* tetragonal Al1 Nb2 Sc1 [P4/mmm, #123]: BEEF-vdW density of states within about 0.4 eV of the Fermi energy 0.899 states/eV per atom
* tetragonal Co5 Fe4 [I4/mmm, #139], (100) surface plane, 8.4 Å thick: PBEsol+DMFT theoretical E_gap 0.00 eV
* CaPd2Zn2 [P4/mbm], Pt substituting for Pd, 1 in 12: r2SCAN density of states within about 0.4 eV of the Fermi energy 0.317 states/eV per atom
* monoclinic Ge3 Si2 Sn3 [Pm, #6], In replacing Sn (InSn) (next to 3 Ge and 1 Sn), site fraction 1/12: PET-MAD-S 1.6 (machine-learned potential) substitution energy 0.01 eV